DFT results

We ran DFT (r2SCAN) on a 2D form of TiSSe and found that its work function Φ is 5.48 eV.
We ran DFT-PBE on a 2D form of TaSe2 and found that its work function Φ is 4.64 eV.
We ran DFT-PBE on a 2D form of ordered NiSe0.5Te0.5 (uniaxial strain of -1.2% parallel to the shortest primitive vector) (remark: doubtful) and found that its work function Φ is 4.91 eV.
We ran hybrid DFT (HSE06) on a sheet of VCrBr6 (on the lattice of VCrCl6) (remark: doubtful: this k-mesh is coarse for a metal) and found that its work function Φ is 6.07 eV.
We ran revTPSS on a 2D form of BiGaSe2Te and found that its work function Φ is 5.51 eV.
When a sheet of ReSSe is calculated with DFT-PBEsol (remark: doubtful), the work function Φ is 4.31 eV.
When a sheet of TaMoS4 is calculated with DFT-PBE, the work function Φ is 5.94 eV.
When a sheet of TiSnS2Se2 (on the lattice of HfSnS2Se2) is calculated with vdW-DF-cx, the work function Φ is 6.09 eV.
When a sheet of Ti2Te3S (+1.5% biaxial strain in its plane) is calculated with DFT-PBEsol, the work function Φ is 5.11 eV.
When a 2D form of WMoSe2Te2 is calculated with DFT-PBEsol (remark: doubtful), the work function Φ is 4.36 eV.
We ran DFT (LDA) on a 2D form of HfSnS3Se (remark: doubtful) and found that its work function Φ is 6.34 eV.
We ran DFT (r2SCAN) on a sheet of GeSc2Se2Te2 (remark: doubtful) and found that its work function Φ is 5.20 eV.
We ran DFT (r2SCAN) on a 2D form of AsNbTe4 (remark: doubtful) and found that its work function Φ is 4.60 eV.
When a 2D form of PdNb2S6 is calculated with DFT-PBE, the work function Φ is 5.57 eV.
We ran DFT-PBE on a 2D form of WTiSe4 and found that its work function Φ is 5.54 eV.
When a 2D form of HfTaS2Te2 (+1% equibiaxial in-plane strain) is calculated with DFT (r2SCAN), the work function Φ is 4.69 eV.
We ran PBE+SOC on a sheet of NiTa2S4 and found that its work function Φ is 5.60 eV.
When a 2D form of MnPTe3 (-3% equibiaxial in-plane strain) is calculated with DFT (LDA), the work function Φ is 4.34 eV.
We ran DFT-PBE on a 2D form of ZrSnTe4 and found that its work function Φ is 5.05 eV.
We ran DFT (LDA) on a sheet of MnOBr and found that its work function Φ is 5.82 eV.
When a 2D form of VSnSe4 (uniaxial strain of +1% parallel to the shortest primitive vector) is calculated with DFT-PBEsol, the work function Φ is 5.44 eV.
When a 2D form of SnBiGaTe4 (with the lattice vectors of SnBiSbTe4) is calculated with DFT-PBE (remark: doubtful), the work function Φ is 4.83 eV.
We ran revPBE on a 2D form of TiSe2 (+0.5% equibiaxial in-plane strain) and found that its work function Φ is 5.22 eV.
We ran DFT-PBEsol on a 2D form of ordered Zr0.5Ti0.5Se2 (+0.5% equibiaxial in-plane strain) and found that its work function Φ is 5.36 eV.